Calculated properties

formula, symmetry, method, ΔH_mix relative to MgCd2ZnTe4 (P-42m) and MgCd2ZnS4 (P-42m) [meV/atom]
MgCd2ZnTe2S2, Cmm2, HSE06, 48.17